LDA gives VHf2Se2S4 (C2/m) a net magnetic moment μ of 0.12 μ_B/atom. r2SCAN predicts that La substituting for Mo in Mg2Mo3O8 (P63mc) (1 in 6) (remark: doubtful: the cells may differ in a second way, such as a distortion that only some of them made, so their differences needn't come from the stated change) has an a of 5.932 Å and a unit-cell edge length c of 10.07 Å. HSE06 predicts that Ga3Al3P5As (P2) has a calculated largest energy gap near the Fermi level of 2.153 eV and a calculated E_LUMO − E_HOMO of 2.153 eV. HSE06 gives the Mo2CSi (11-20) surface (P-6m2) (7.4 Å thick film) (remark: doubtful: it includes the strain energy of another functional's geometry) an E_surf of 2.60 J/m^2. r2SCAN+SOC gives Sr2CaYMg8Pt4 (Cm) a near-Fermi-level density of states (DOS, window half-width ≈ 0.4 eV) of 0.514 states/eV per atom. r2SCAN gives a neutral zirconium-on-silver antisite defect (Zr_Ag) (12-fold site) in ZrAg2In (P4mm) (simulation box of 32 atoms) a near-Fermi-level density of states (DOS, window half-width ≈ 0.4 eV) of 0.592 states/eV per atom. LC-ωPBE gives As substituting for N (site 2 of 5) in Sc3Ga3Al2N8 (C2/m) (1 in 24) a calculated largest energy gap near the Fermi level of 7.393 eV and a calculated E_LUMO − E_HOMO of 7.393 eV. r2SCAN predicts that the Cs4PtO4 (010) surface (C2/m) (6.6 Å thick film) has a VBM depth below vacuum of 1.56 eV.